Calculated properties

At the r2SCAN+rVV10 level, the band of the antisymmetric Si-C stretch of CH3 bonded to Si (mixed with the rock of CH3 bonded to Si; symmetric Si-N stretch of NH bonded to two Si; the higher in wavenumber of 2 such; one mode per cell) at the reacting site after the step N-H* + SiMe3(NMe2) → N-SiMe3* + HNMe2 on α-cristobalite SiO2(101) with a surface NH2 density of 4.9 nm⁻² (1.6 nm² cell) (remark: such values missed their lab check in r2SCAN+rVV10; one of several forms of this termination; the product may have lower forms) shows a band position (harmonic approximation) of 723 cm-1.